Simulation summary

Within MS-B86bl, the (010) face of Ti2TaAl3 in Cmmm (slab thickness = 17.8 Å) is found to have a DOS within ~0.2 eV of E_F of 0.679 states/eV per atom.

The (100) surface of Ir3Zn7 in C2/m (6.7 Å film) was studied in BEEF-vdW, where its DOS within ~0.2 eV of E_F equals 0.391 states/eV per atom.

The (0001) face of RuRh3 in P6_3/mmc (slab thickness = 8.6 Å) was studied in r2SCAN+SOC, where its DOS within ~0.2 eV of E_F equals 1.470 states/eV per atom.

The (11-20) face of Hf2ZnC in R-3m (slab thickness = 8.1 Å) was studied in DFT-PBEsol, where its DOS within ~0.2 eV of E_F equals 0.688 states/eV per atom.

The (101) face of Ag2In2Sn in P4/mbm (slab thickness = 7.6 Å) was studied in r2SCAN+SOC (remark: doubtful), where its DOS within ~0.2 eV of E_F equals 0.317 states/eV per atom.

Within DFT-HSE06, the (001) face of ScTiIr in Pnma (slab thickness = 7.7 Å) is found to have a DOS within ~0.2 eV of E_F of 0.631 states/eV per atom.

Within r2SCAN+SOC, La4RuIr in Cmmm is found to have a DOS within ~0.2 eV of E_F of 0.642 states/eV per atom.

Within BLYP, the (11-20) face of FeCo2Ni in R3m (slab thickness = 6.2 Å) is found to have a DOS within ~0.2 eV of E_F of 1.131 states/eV per atom, a spin polarization near the Fermi level of -71.03 % and a maximum atom-resolved spin moment of 3.012 μ_B.

The (001) surface of Ba2NiO4 in I4/mmm (12.9 Å film) was studied in HISS (remark: doubtful: the average over energy may be far from the value at the Fermi level itself, and can even change the other way), where its DOS within ~0.2 eV of E_F equals 0.224 states/eV per atom.

Within DFT-PBEsol, the (0001) face of IrZn2Ge in P6_3/mmc (slab thickness = 4.1 Å) is found to have a DOS within ~0.2 eV of E_F of 0.222 states/eV per atom.

Within DFT-PBEsol, the (110) face of NbPt4Pd2 in C2/m (slab thickness = 10.7 Å) is found to have a DOS within ~0.2 eV of E_F of 0.730 states/eV per atom.

Within HSEsol, the (110) face of Heusler Zr2TiAl (slab thickness = 4.8 Å) is found to have a DOS within ~0.2 eV of E_F of 0.812 states/eV per atom, a spin polarization near the Fermi level of 9.32 % and a maximum atom-resolved spin moment of 1.573 μ_B.

Within DFT-r2SCAN, the (010) face of AgAu3Sn in C2/c (slab thickness = 14.8 Å) is found to have a DOS within ~0.2 eV of E_F of 0.275 states/eV per atom.

Within DFT-r2SCAN, a (100)-oriented film of V6Mo (thickness ≈ 9 Å, indexed as {332} in the underlying cubic cell, Nb substituted for the outermost V) is found to have a DOS within ~0.2 eV of E_F of 1.240 states/eV per atom.

Within DFT-r2SCAN, the (101) face of V5RhPt4 in P4/mmm (slab thickness = 10.6 Å) is found to have a DOS within ~0.2 eV of E_F of 0.925 states/eV per atom.

FePt2 in I4/mmm was studied in DFT-HSE06, where its DOS within ~0.2 eV of E_F equals 0.404 states/eV per atom, its spin polarization near the Fermi level equals -36.07 % and its maximum atom-resolved spin moment equals 3.535 μ_B.

Within DFT-r2SCAN, the (100) face of YbCuAs2 in P4/nmm (slab thickness = 5.8 Å) (remark: doubtful) is found to have a DOS within ~0.2 eV of E_F of 1.672 states/eV per atom.

Within DFT-r2SCAN, Sc2ZrN3 in Immm is found to have a DOS within ~0.2 eV of E_F of 0.185 states/eV per atom.

Within r2SCAN+rVV10, the (111) face of Mn2Rh6B in Fm-3m (slab thickness = 4.5 Å) is found to have a DOS within ~0.2 eV of E_F of 1.222 states/eV per atom, a spin polarization near the Fermi level of 5.50 % and a maximum atom-resolved spin moment of 4.271 μ_B.

The (100) surface of VWRu in P4/nmm (7.6 Å film) was studied in MGGAC, where its DOS within ~0.2 eV of E_F equals 0.894 states/eV per atom.

Within HISS, a (10-10)-oriented film of Hf3RhCo2Al3 (thickness ≈ 12 Å, indices referred to the ordered cell, Zr substituted for the outermost Hf) is found to have a DOS within ~0.2 eV of E_F of 0.574 states/eV per atom.

Within DFT-PBEsol, the (110) surface of ZrPtCuAl in F-43m (4.5 Å film) is found to have a DOS within ~0.2 eV of E_F of 0.628 states/eV per atom.

The (10-10) face of YPdZn in P-62m (slab thickness = 6.2 Å) was studied in r2SCAN+D3(BJ) (remark: doubtful), where its DOS within ~0.2 eV of E_F equals 0.611 states/eV per atom.

Within BLYP, Zr4NbN4 in I4/m is found to have a DOS within ~0.2 eV of E_F of 0.363 states/eV per atom.